First-principles data

According to HSE06 (relaxed in HSE06), hydrogen interstitial defect in amorphous In-Ga-Zn oxide of metal composition In:Ga:Zn = 2:1:3 (mean over sites) (remark: a learned potential made the glass; not checked against measurements; the RPA puts such levels lower in energy; some of its traps are shallow in r2SCAN, and may ionise in a larger cell) has a transition level below conduction band (+1/-1) of -0.71 eV and a transition level below conduction band (+1/-1, after any downhill hop at each charge) of -0.72 eV.
At the PBE0-D3(BJ) level, gaseous GaBr3(thf) (thf: tetrahydrofuran) shows a dipole moment of 6.56 D, a HOMO energy of -7.89 eV, a calculated HOMO-LUMO gap of 6.70 eV, a zero-point energy of 321.1 kJ/mol, a standard entropy at 298 K of 488 J/(mol K) and a harmonic wavenumber of the strongest infrared band of 884 cm-1.